Calculated properties

| Crystal | System | Theory | Remark | d$_{min}$(Si-Cu) [Å] | Si solute Bader net charge [e] | Grain boundary expansion relative to the clean boundary, measured along the boundary normal [Å] |
|---|---|---|---|---|---|---|
| Si-decorated Σ5 (210)[001] symmetric tilt GB in face-centred cubic Cu | substituting for Cu, 3.5 solute atoms per nm² | DFT (r2SCAN) | the solute changed the boundary's structure | 2.26 | 0.14 | 0.01 |